[PBEsol] Ba2Mg4GaSn3 (space group P-4m2, No. 115): density of states within about 0.4 eV of the Fermi level = 0.359 states/eV per atom
[PBEsol] Ti3MoC4 (010) (space group C2/m, No. 12), film thickness 4.6 Å: work function = 4.10 eV
[HSE06] W3MoS2Te6 (space group Pmm2), neutral W vacancy (site 3 of 3), 24-atom cell: computed gap between filled and empty levels = 0.000 eV
[BEEF-vdW] LaMn7O12 (space group Im-3), neutral Mn vacancy (4-fold site), 40-atom cell, from the pure elements (remark: doubtful: it includes the strain energy of another functional's geometry): formation energy = 2.73 eV